First-principles data

gaseous MoO2(NH2)2⁺, doublet, cation of: diamidodioxomolybdenum | ωB97X-D3(BJ) | lowest Hirshfeld group spin population among the amido ligands: 0.14 | highest amido-group spin population (Hirshfeld): 0.89
gaseous GeMe(NH2)3⁺, doublet, cation of: triamino(methyl)germane | ωB97X-D3(BJ) | lowest Hirshfeld group spin population among the amido ligands: 0.00 | highest amido-group spin population (Hirshfeld): 0.50
gaseous HfCp(NH2)3⁻, doublet, anion of: triamido(cyclopentadienyl)hafnium | ωB97X-D3(BJ) (remark: the ion is at best metastable) | lowest Hirshfeld group spin population among the amido ligands: 0.03 | highest amido-group spin population (Hirshfeld): 0.05
gaseous TiCl2(NH2)2⁺, doublet, cation of: diamidodichlorotitanium | ωB97X-D3(BJ) | lowest Hirshfeld group spin population among the amido ligands: 0.30 | highest amido-group spin population (Hirshfeld): 0.80
gaseous NbO(NH2)3⁻, doublet, anion of: triamidooxoniobium | ωB97X-D3(BJ) | lowest Hirshfeld group spin population among the amido ligands: 0.02 | highest amido-group spin population (Hirshfeld): 0.07
gaseous Ta(NtBu)(NH2)3⁺, doublet, cation of: triamido(tert-butylimido)tantalum | ωB97X-D3(BJ) | lowest Hirshfeld group spin population among the amido ligands: 0.00 | highest amido-group spin population (Hirshfeld): 0.09